- face-centered cubic Au, (111)-oriented surface, d_slab = 9.4 Å: GGA-PBEsol electron work function 5.3 eV [lab value: work function = 5.26 eV (fcc, single crystal, (111) face)]
- SiGeO4 [P63mc]: rigid-ion Morse (force field) volume 19 A^3/atom
- HfTiGe2Si2 [C2], (100)-oriented surface, d_slab = 6.6 Å: MACE-MPA-0 (machine-learned potential) surface energy 1.5 J/m²
- cubic BaCl2 [Fm-3m], (111) surface, 4.2 Å film: GGA-PBEsol ionization potential 7.0 eV
- Hf2Ge [I4/mcm], neutral Hf vacancy, supercell of 24 atoms, under germanium-rich conditions: PET-MAD-S 1.6 (machine-learned potential) energy of formation 2.2 eV
- FeNiAs4 [R-3m], (11-20) surface, 6.1 Å film: GGA-PBEsol (remark: doubtful) DOS within ~0.2 eV of E_F 0.625 states/eV per atom
- PdAu, (11-20) film, slab thickness ca. 7 Å, Miller indices {110} in the underlying cubic lattice, Ni substitution at the outermost Pd positions: GGA-PBE DOS within ~0.2 eV of E_F 0.830 states/eV per atom, spin polarisation near the Fermi level -55.13 %, largest on-site spin moment 0.869 Bohr magnetons
- GeSb [Fm-3m], (001) surface, 8.6 Å film: optB88-vdW (remark: doubtful: it includes the strain energy of another functional's geometry) surface energy 0.5 J/m²
- In6AlAs7 [I-4m2], neutral interstitial As, 28-atom supercell: GGA-PBEsol maximum change in position of a host atom 0.966 angstrom
- RbLi2H3 [P-3m1], Mg incorporated on the Li sublattice, on 1 of 8 sublattice sites: GGA-PBEsol calculated maximum gap around the Fermi energy 2.358 eV, calculated HOMO-LUMO gap 0.000 eV
- Y2O3 [R-3c], (0001) surface, 10.1 Å film: r2SCAN+rVV10 calculated min. direct gap 3.028 eV [lab value: bulk Y2O3 (Ia-3): band gap = 5.6 eV (approximate value)]
- Na3As-type Na3Sb, (0001)-oriented surface, d_slab = 19.1 Å: PBE+D3 ionization potential 2.3 eV [lab value: Na3Sb (P63/mmc): ionisation energy = 3.1 eV (film, effective photoemission threshold of photocathode)]